compound & space group & system & functional & remark & result \\
\hline
monoclinic hafnium dioxide & - & complex formed by Nb at the Hf position and Sc at the Hf position, charge +1, spin 1/2, about C1 symmetry, nucleus: O with 2 Hf at 2.15 to 2.23 Å and 1 Sc at 2.19 Å, with the most spin & r2SCAN on HSE06 geometries & in a test radical the isotropic part was over 25% off the all-electron value & isotropic ¹⁷O HFCC -80.7 MHz; anisotropic part b of the ¹⁷O hyperfine interaction (A∥ = a_iso + 2b) -103 MHz \\
monoclinic zirconium oxide & P2_1/c & Ru at the Zr position, charge -1, spin 1/2, about C1 symmetry, nucleus: O with 1 Ru at 2.00 Å and 2 Zr at 2.05 to 2.08 Å, 2.0 Å from the atom with the most spin & DD-PBE0 on HSE06 geometries & - & isotropic ¹⁷O HFCC 0.12 MHz; anisotropic part b of the ¹⁷O hyperfine interaction (A∥ = a_iso + 2b) -4.93 MHz; quadrupolar coupling constant χ of oxygen-17 -3.58 MHz; ∫(ρ↑ − ρ↓) dV over the atom's Voronoi cell 0.020 electrons \\
ordered Hf0.5Zr0.5O2 & Pc & complex formed by Mg at the Hf position and W at the Hf position, polar orthorhombic phase, Hf and Zr in alternate (001) planes, charge -2, spin 1, about C1 symmetry, nucleus: O with 1 W at 2.06 Å, 1 Hf at 2.13 Å and 1 Zr at 2.14 Å, 2.06 Å from the atom with the most spin & hybrid DFT (HSE06) & - & isotropic ¹⁷O HFCC 2.25 MHz; anisotropic part b of the ¹⁷O hyperfine interaction (A∥ = a_iso + 2b) 2.26 MHz; quadrupolar coupling constant χ of oxygen-17 2.76 MHz; asymmetry of the EFG tensor 0.78; ∫(ρ↑ − ρ↓) dV over the atom's Voronoi cell 0.075 electrons; N_s↑ − N_s↓ in the atom's PAW sphere -0.001 electrons \\
alpha-quartz silicon dioxide & P3_221 & complex formed by Hf at the Si position and Hf at the Si position, charge -1, spin 1/2, about C1 symmetry, nucleus: O with 2 Si at 1.61 to 1.62 Å, 3.57 Å from the atom with the most spin & DD-PBE0 on HSE06 geometries & - & isotropic ¹⁷O HFCC -15.4 MHz; anisotropic part b of the ¹⁷O hyperfine interaction (A∥ = a_iso + 2b) -1.24 MHz; quadrupolar coupling constant χ of oxygen-17 -5.35 MHz; ∫(ρ↑ − ρ↓) dV over the atom's Voronoi cell 0.032 electrons \\
magnesia & - & Na at the Mg position, charge 0, spin 1/2, about Cs symmetry, nucleus: O with 5 Mg at 2.02 to 2.12 Å and 1 Na at 2.21 Å, 3.09 Å from the atom with the most spin, mean of 2 alike & r2SCAN on HSE06 geometries & HSE06, which gave the structure, may spread the hole too far; its structure isn't quite that of the measured centre; in a test radical the isotropic part was over 25% off the all-electron value & isotropic ¹⁷O HFCC -4.10 MHz; anisotropic part b of the ¹⁷O hyperfine interaction (A∥ = a_iso + 2b) -6.56 MHz \\
alpha-aluminium oxide & R-3c & complex formed by Zn at the Al position and an Al vacancy defect, charge -1, spin 3/2, about C1 symmetry, nucleus: O with 3 Al at 1.87 to 1.94 Å, with the most spin & r2SCAN on HSE06 geometries & the ground state is unsure; in a test radical the isotropic part was over 25% off the all-electron value & isotropic ¹⁷O HFCC -30.1 MHz; anisotropic part b of the ¹⁷O hyperfine interaction (A∥ = a_iso + 2b) -36.8 MHz \\
hafnon (hafnium orthosilicate) & - & complex formed by F at the O position and N at the O position, charge -1, spin 1/2, about Cs symmetry, nucleus: O with 1 Si at 1.66 Å and 2 Hf at 2.14 Å, 2.7 Å from the atom with the most spin & PBEsol on HSE06 geometries & this charge is never the stable one & isotropic ¹⁷O HFCC -78.7 MHz; anisotropic part b of the ¹⁷O hyperfine interaction (A∥ = a_iso + 2b) -10.4 MHz; quadrupolar coupling constant χ of oxygen-17 -2.36 MHz; ∫(ρ↑ − ρ↓) dV over the atom's Voronoi cell 0.084 electrons \\
rutile GeO2 & P42/mnm & Ga on Ge's site next to Ga on Ge's site, charge 0, spin 1, about Cs symmetry, nucleus: O with 1 Ge at 1.93 Å and 2 Ga at 2.04 to 2.06 Å, with the most spin & r2SCAN on HSE06 geometries & in a test radical the isotropic part was over 25% off the all-electron value & isotropic ¹⁷O HFCC -44.1 MHz; anisotropic part b of the ¹⁷O hyperfine interaction (A∥ = a_iso + 2b) -54.7 MHz \\
β-Ga2O3 & C2/m & Ag on Ga's site, charge -1, spin 1/2, on the Ga site with 6 O at a mean 2.00 Å, about C1 symmetry, nucleus: O with 2 Ga at 1.81 to 1.90 Å and 1 Ag at 2.15 Å, 2.15 Å from the atom with the most spin & DD-PBE0 on HSE06 geometries & - & isotropic ¹⁷O HFCC -46.9 MHz; anisotropic part b of the ¹⁷O hyperfine interaction (A∥ = a_iso + 2b) -20.6 MHz; quadrupolar coupling constant χ of oxygen-17 4.75 MHz; ∫(ρ↑ − ρ↓) dV over the atom's Voronoi cell 0.118 electrons \\
antiferrodistortive strontium titanium oxide & - & Cd at the Ti position, charge -1, spin 1/2, about C1 symmetry, nucleus: O with 1 Ti at 1.79 Å, 1 Cd at 2.15 Å and 4 Sr at 2.62 to 2.99 Å, 4.87 Å from the atom with the most spin & PBEsol on HSE06 geometries & this charge is never the stable one; some of the distortion may be the host's own & isotropic ¹⁷O HFCC -5.39 MHz; anisotropic part b of the ¹⁷O hyperfine interaction (A∥ = a_iso + 2b) -3.42 MHz; quadrupolar coupling constant χ of oxygen-17 -1.01 MHz; ∫(ρ↑ − ρ↓) dV over the atom's Voronoi cell 0.021 electrons \\
cubic indium sesquioxide & - & complex formed by N at the O position and Sn at the In position, charge +1, spin 1/2, on the In site with 6 O at a mean 2.18 Å, about C1 symmetry, nucleus: O with 4 In at 2.10 to 2.24 Å, 2.92 Å from the atom with the most spin & r2SCAN on HSE06 geometries & in a test radical the isotropic part was over 25% off the all-electron value & isotropic ¹⁷O HFCC -6.36 MHz; anisotropic part b of the ¹⁷O hyperfine interaction (A∥ = a_iso + 2b) -7.19 MHz \\
wurtzite ZnO & P63mc & Tc on Zn's site, charge +3, spin 1, about C3v symmetry, nucleus: O with 4 Zn at 1.93 to 1.99 Å, 3.98 Å from the atom with the most spin, mean of 6 alike & DD-PBE0 on HSE06 geometries & - & isotropic ¹⁷O HFCC -1.28 MHz; anisotropic part b of the ¹⁷O hyperfine interaction (A∥ = a_iso + 2b) -0.39 MHz; quadrupolar coupling constant χ of oxygen-17 -0.34 MHz; ∫(ρ↑ − ρ↓) dV over the atom's Voronoi cell 0.003 electrons \\